First-principles data

We ran r2SCAN with half a core hole on an O atom (neighbours Ga at 1.93 Å (which has 4 O), Zn at 1.95 Å (5 O), Ga at 1.97 Å (5 O)) in InGaZnO4 (amorphous) (defect-free, quenched sample 4, 1 eV broadening, energy scale calibrated to ZnO's measured peak) (remark: not checked against measurements; a learned potential made the glass) and found that its σ_peak (O K-edge absorption, 1st of 4 peaks) is 1.27 Mb, its oxygen K-edge photoabsorption cross section at peak 2 of 4 is 0.76 Mb, its O K-edge XANES intensity at the top of peak 3 of 4 (as a cross section) is 0.85 Mb and its O K-edge XAS peak cross-section (peak 4 of 4) is 0.59 Mb.